| Formula | Space group | Case | observed | Theory | Remark | Work function φ [eV] |
|---|---|---|---|---|---|---|
| Cu(100), with half a layer of Cl in fourfold hollows (c(2×2)) | - | - | - | PBEsol on r2SCAN+rVV10 geometries | - | 5.3 |
| VSi2 (vanadium disilicide) | P6222 | (10-12) face, outer planes as cut: Si/Si2/Si/Si at depths of 0.0/0.4/0.9/1.2 Å | VSi2 (P6222): work function = 3.2 eV (298 K) | RPBE//rev-vdW-DF2 | not checked against measurements | 4.9 |
| pseudomorphic 2 ML Ag/Ru(0001) | - | - | - | RPBE | the added element's arrangement is assumed | 4.5 |
| Rh2Si | Pnma | (101) face, outer planes as cut: Si/Rh/Rh/Rh at depths of 0.0/0.2/0.5/0.7 Å, number 1 by rising energy of 2 such terminations, which differ deeper down, axes: 5.5 × 3.9 × 7.4 Å | - | RPBE//rev-vdW-DF2 | not checked against measurements | 4.6 |
| Ir | Fm-3m | (553) surface, unreconstructed, vicinal to (111) | Ir (fcc, Fm-3m): work function = 5.3 eV (polycrystal) | LDA on rescaled PBEsol geometries | not checked against measurements | 5.6 |
| CoSi2 | - | (221) surface, fluorite structure, unreconstructed, terrace ending in a whole Si-Co-Si layer, vicinal to (111), second lowest-energy edge termination in PBEsol at midway chemical potentials, whose least coordinated atom is Si with 4 neighbours, with 1 more Si atom per period than the crystal and its terraces would have | - | LDA on rescaled PBEsol geometries | not checked against measurements | 5.3 |
| NiSi (nickel monosilicide) | Pnma | (102) face, outer planes as cut: Ni/Si/Ni/Ni at depths of 0.0/0.1/0.6/1.3 Å, axes: 5.2 × 3.4 × 5.6 Å | NiSi (Pnma): work function = 4.84 eV | RPBE//rev-vdW-DF2 | not checked against measurements | 4.3 |
| Rh(111) with Al in a quarter of its top layer | - | - | - | PBEsol | the added element's arrangement is assumed | 5.1 |
| NiSi2 (nickel disilicide) | Fm-3m | (211) face | NiSi2 (Fm-3m): work function = 5.03 eV | RPBE//rev-vdW-DF2 | not checked against measurements | 4.7 |
| W | Im-3m | (3 3 -2) surface, unreconstructed, vicinal to (110) | - | PBEsol | not checked against measurements | 4.3 |